When monoclinic ordered CdTe0.5Se0.5 [Cm] is calculated with bond-order (force field), the formation energy referenced to the P63mc phases of CdSe and CdTe is 11.22 meV/atom.